Cd2Mg2SeTe3 [Pmmm, no. 47], neutral selenium-on-tellurium antisite defect (SeTe) (next to 2 Cd and 4 Mg), supercell size: 32 atoms, reference: pure elements by r2SCAN+D3(BJ)-ATM (remark: doubtful: it includes the strain energy of another functional's geometry) -> E_form -0.48 eV
HfTe2 (hafnium telluride) [P-3m1, no. 164], neutral missing tellurium atom (VTe), Hf-rich environment, 27 atoms per supercell by DFT-r2SCAN (remark: doubtful: it includes the strain energy of another functional's geometry) -> E_form 1.47 eV
BaPbTi2O6 (barium lead titanium oxide) [I4mm, no. 107], neutral barium self-interstitial (Ba_i), supercell size: 30 atoms, reference: pure elements by DFT (LDA) (remark: doubtful: it includes the strain energy of another functional's geometry) -> E_form 5.36 eV
In4PAs2Sb [Amm2], neutral Sb-on-In antisite (next to 2 As and 2 Sb), 32-atom cell, from the pure elements by PBEsol+D3 (remark: doubtful: it includes the strain energy of another functional's geometry) -> E_form 1.37 eV
ScAlN2 [Cmmm], neutral Al vacancy, under +1.6% of biaxial strain in the (110) plane ({100} on the underlying cubic axes), 32-atom cell, from the pure elements by DFT-PBEsol -> E_form 6.31 eV
SnZrS2Te2 [P3m1, no. 156], neutral missing zirconium atom (VZr), supercell size: 24 atoms, reference: pure elements by PBE+D3(BJ) (remark: doubtful: the cell, or its vacuum, may be too small for this result) -> E_form 4.95 eV
TaSiC2 [P3m1, no. 156], neutral missing silicon atom (VSi) (site 2 of 3), supercell size: 36 atoms, reference: pure elements by MACE-MPA-0 (machine-learned potential) -> E_form 4.66 eV
Al2PAs [P3m1, no. 156], neutral missing arsenic atom (VAs), supercell size: 36 atoms, reference: pure elements by PBE+D4 (remark: doubtful: it includes the strain energy of another functional's geometry) -> E_form 4.22 eV
TaNbN2 (tantalum niobium nitride) [Pmma, no. 51], neutral missing nitrogen atom (VN) (next to 2 Nb and 4 Ta), supercell size: 32 atoms, reference: pure elements by PET-OMAD-S (machine-learned potential) -> E_form 2.31 eV
BiSb3Te6 [Cm, no. 8], neutral missing antimony atom (VSb) (site 2 of 3), supercell size: 30 atoms, reference: pure elements by PET-OMAD-S+D3(BJ) (machine-learned potential) -> E_form 1.28 eV
Ge2As2Te5 [P-3m1, no. 164], neutral germanium-on-arsenic antisite defect (GeAs), supercell size: 36 atoms, reference: pure elements by DFT (LDA) (remark: doubtful: it includes the strain energy of another functional's geometry) -> E_form -0.18 eV
Hf3SSe5 [P3m1], neutral Se vacancy (site 4 of 5), 36-atom cell, from the pure elements by r2SCAN+rVV10 (remark: doubtful: it includes the strain energy of another functional's geometry) -> E_form 4.15 eV
Al2In2As3Sb [R3m, no. 160], neutral missing antimony atom (VSb), supercell size: 32 atoms, reference: pure elements by MACE-MPA-0+D3(BJ) (machine-learned potential) -> E_form 0.48 eV
In3Ga3Al2N8 (indium gallium aluminum nitride) [Cm, no. 8], neutral missing gallium atom (VGa) (site 2 of 3), supercell size: 32 atoms, reference: pure elements by r2SCAN+D3(BJ)-ATM (remark: doubtful: it includes the strain energy of another functional's geometry) -> E_form 6.83 eV
LaAlO3 (lanthanum aluminum oxide) [Imma, no. 74], neutral oxygen self-interstitial (O_i), supercell size: 40 atoms, reference: pure elements by MACE-MPA-0 (machine-learned potential) -> E_form 2.31 eV
PbSiGe2 [P-4m2, no. 115], neutral oxygen at an interstitial site (O_i), supercell size: 32 atoms, reference: pure elements by SevenNet-l3i5 (machine-learned potential) -> E_form -2.12 eV